| Formula | Symmetry | Case | Theory | Result |
|---|---|---|---|---|
| La3RuZn2 | P4/mmm | -1.6% biaxial strain in the (001) plane | LDA | electronic density of states near the Fermi level (within about 0.2 eV) 1.068 states/eV per atom |
| hexagonal PtPd | P-6m2, no. 187 | - | revTPSS | electronic density of states near the Fermi level (within about 0.2 eV) 1.975 states/eV per atom; mean Fermi velocity ⟨vF⟩ 2.831 10⁵ m/s |
| TiIrPtNi | Pmmm | - | optB88-vdW | electronic density of states near the Fermi level (within about 0.2 eV) 0.809 states/eV per atom; mean Fermi velocity ⟨vF⟩ 2.765 10⁵ m/s |
| orthorhombic NbInSn | Cmcm, no. 63 | on the lattice of ZrInSn | r2SCAN | electronic density of states near the Fermi level (within about 0.2 eV) 0.375 states/eV per atom |
| trigonal ordered Ti0.5Zr0.5Se1.5Te0.5 | P3m1, no. 156 | - | r2SCAN+rVV10 | electronic density of states near the Fermi level (within about 0.2 eV) 0.304 states/eV per atom |
| Pt3TeSSe4 | P3m1 | - | r2SCAN+rVV10 | electronic density of states near the Fermi level (within about 0.2 eV) 0.211 states/eV per atom |
| MoAu3 | Pmmn | - | r2SCAN-L | electronic density of states near the Fermi level (within about 0.2 eV) 0.886 states/eV per atom; spin polarisation near the Fermi level 51.55 %; maximum site-projected spin moment 1.108 μB |
| Ti3Ru5 | P-6m2 | - | PBEsol | electronic density of states near the Fermi level (within about 0.2 eV) 1.242 states/eV per atom |